First-principles data

compound  space group  case  theory  remark  result
Nb2AlC MAX phase  P63/mmc  Pt substituting for Nb, 1 in 16  r²SCAN  -  DOS near EF (about ±0.4 eV) 0.370 states/eV per atom
Ti8Nb2C7N  Cc  far pair  r²SCAN-L  -  DOS near EF (about ±0.4 eV) 0.386 states/eV per atom
Nb3S4  P63/m  Ni substituting for Nb, 1 in 12  HSE06  doubtful: it includes the strain energy of another functional's geometry  substitution energy E_sub 2.23 eV
PbHfO3(110) surface  C2/m  3.7 Å film  PBEsol  -  E_vac − E_CBM 2.03 eV
Ga2Al3PAs4(010) surface  Imm2  8.0 Å film  LDA  doubtful: it includes the strain energy of another functional's geometry  surface energy per unit area 0.89 J m-2
RaCa2As2(11-20) surface  P-3m1  12.2 Å film  r²SCAN+SOC  doubtful: it includes the strain energy of another functional's geometry  surface energy per unit area 0.74 J m-2
La2Cu2P3  P-1  Sb substituting for P (8-fold site), 1 in 12  r²SCAN+SOC  doubtful: it includes the strain energy of another functional's geometry  substitution energy E_sub 1.00 eV
chalcostibite CuSbS2  -  -  r²SCAN  -  CBM effective mass 0.37 m_e
Ca5Ag4Zn  P4/mmm  -  r²SCAN+rVV10  -  atomic volume 24.4 Å³ per atom
CuAl3P2Se2  P-4m2  substitutional tin impurity at the phosphorus site, 1 in 8  PET-OMat-S (machine-learned potential)  -  substitution energy E_sub 2.67 eV
HgZn3STe3(010) surface  Amm2  12.7 Å film  r²SCAN+rVV10  -  surface energy per unit area 0.47 J m-2
Hf2CSe  R3m  substitutional tin impurity at the hafnium site (site 1 of 2), 1 in 14  OFR2  -  DOS near EF (about ±0.4 eV) 0.222 states/eV per atom